DFT results

RbCuMnN2 (P-4m2) | WC | magnetization M 0.60 μB/atom